Calculated properties

Calculations on BaCaLaNbO$_6$ (Cm, monoclinic) with HSE06 (remark: doubtful: it includes the strain energy of another functional's geometry) yield a formation energy referenced to the C2/m phases of Ba$_2$LaNbO$_6$ and Ca$_2$LaNbO$_6$ of 15.48 meV atom⁻¹.